DFT results

compound & system & theory & remark & binding energy (positive if bound) relative to interstitial H 5.7 Å into the GaN (Fermi level at the VBM of GaN) [eV] & binding energy (positive if bound) relative to interstitial H 5.7 Å into the GaN (Fermi level at mid-gap of GaN) [eV] & binding energy (positive if bound) relative to interstitial H 5.7 Å into the GaN (Fermi level at the CBM of GaN) [eV] \\
\hline
N dangling bond (backed by three Ga) with added H near the interface of SiO2 on GaN(1-100) & 0.9 Å into the GaN from interface 2 & HSE06 hybrid DFT & one site in one model; a lower structure may be missing; not checked against measurements & 2.09 & 3.55 & 2.67 \\